First-principles data

Compound, Symmetry, System, Functional, Remark, Result
MnNi, P-6m2, -, DFT (PBEsol), not the ground state; doubtful, "near-Fermi-level density of states (DOS, window half-width ≈ 0.2 eV) 1.527 states/eV per atom; average electron speed at the Fermi level 2.686 10⁵ m/s"
Al2AsGa2N3, P3m1, (0001) in-plane biaxial strain of +2%, rMS-RPBEl, -, "near-Fermi-level density of states (DOS, window half-width ≈ 0.2 eV) 0.108 states/eV per atom; total energy per atom referenced to zero strain 7.979 meV atom⁻¹; average in-plane stress (σxx + σyy)/2 (tensile > 0) 4.321 GPa"
Ga2Mg2SrZn2, R-3m, -, OFR2, -, "near-Fermi-level density of states (DOS, window half-width ≈ 0.2 eV) 0.263 states/eV per atom"
AuCu4Hf, F-43m, (001) in-plane biaxial strain of +2%, r2SCAN meta-GGA, -, "near-Fermi-level density of states (DOS, window half-width ≈ 0.2 eV) 0.498 states/eV per atom; total energy per atom referenced to zero strain 9.009 meV atom⁻¹; average in-plane stress (σxx + σyy)/2 (tensile > 0) 5.072 GPa"
AgInSn2, P4/mmm, +6.75% [100]/[001] shear strain, TM, -, "near-Fermi-level density of states (DOS, window half-width ≈ 0.2 eV) 0.387 states/eV per atom; average electron speed at the Fermi level 9.462 10⁵ m/s; shear stress component 1.310 GPa"
Al2La2Te, R-3m, -, mBEEF, -, "near-Fermi-level density of states (DOS, window half-width ≈ 0.2 eV) 0.455 states/eV per atom"
PtPdSe4, C2/m, "+1.5% biaxial strain in the (100) plane, other dimensions held", vdW-DF-cx, -, "near-Fermi-level density of states (DOS, window half-width ≈ 0.2 eV) 0.355 states/eV per atom"
CuTa, P4/mmm, -, r2SCAN+rVV10, -, "near-Fermi-level density of states (DOS, window half-width ≈ 0.2 eV) 0.827 states/eV per atom; average electron speed at the Fermi level 5.177 10⁵ m/s"
LaPdTe, P-6m2, -, r2SCAN meta-GGA, -, "near-Fermi-level density of states (DOS, window half-width ≈ 0.2 eV) 0.787 states/eV per atom; average electron speed at the Fermi level 3.314 10⁵ m/s; orientationally averaged unscreened plasma frequency 3.280 eV; intraband plasma frequency ωp (E ∥ ab) 2.884 eV; bare c-axis plasma frequency ωp,c 3.954 eV; ρ × λ (directional average) 16.53 10⁻¹⁶ Ω m²"
ordered Mg0.5Zn0.5Sc, Fm-3m, -, TPSS, -, "near-Fermi-level density of states (DOS, window half-width ≈ 0.2 eV) 1.017 states/eV per atom; average electron speed at the Fermi level 2.556 10⁵ m/s"
LaPSSc, R3m, -, HSE06 hybrid DFT, -, "near-Fermi-level density of states (DOS, window half-width ≈ 0.2 eV) 0.310 states/eV per atom; average electron speed at the Fermi level 7.113 10⁵ m/s"
Al, Pm-3n, -, PBEsol+D3(BJ), -, "near-Fermi-level density of states (DOS, window half-width ≈ 0.2 eV) 0.393 states/eV per atom"
ordered Zr0.25Ti0.75Si, Cm, uniaxially strained by -1% along [100], DFT (PBEsol), -, "near-Fermi-level density of states (DOS, window half-width ≈ 0.2 eV) 0.388 states/eV per atom; total energy per atom referenced to zero strain 0.815 meV atom⁻¹; uniaxial stress (tension positive) -1.656 GPa"
Te3Ti, P21/m, under 4 GPa, rVV10, -, "near-Fermi-level density of states (DOS, window half-width ≈ 0.2 eV) 0.403 states/eV per atom"
Sc3PtZn3Si2, P-62m, -, BEEF-vdW, -, "near-Fermi-level density of states (DOS, window half-width ≈ 0.2 eV) 0.401 states/eV per atom"
Ir4Ru, R-3m, -, WC, -, "near-Fermi-level density of states (DOS, window half-width ≈ 0.2 eV) 0.909 states/eV per atom"